With r2SCAN-D4//ωB97X-D3(BJ), we obtain for the electron-induced dipolar dissociation of gaseous BrF4 into F⁻ and BrF3⁺ (remark: not checked against measurements) a thermochemical threshold energy at 0 K of 10.03 eV.